Calculated properties

[GFN1-xTB (tight binding)] hexagonal GeSi3 (P-6m2), -3% biaxial strain in the (0001) plane: total energy per atom referenced to zero strain = 23.95 meV/atom, mean in-plane stress σ∥ (positive = tensile) = -5.897 GPa
[PET-OMat-S (machine-learned potential)] hexagonal PtSn, +1.5% biaxial strain in the (0001) plane, other dimensions held: total energy per atom referenced to zero strain = 7.700 meV/atom, mean in-plane stress σ∥ (positive = tensile) = 3.643 GPa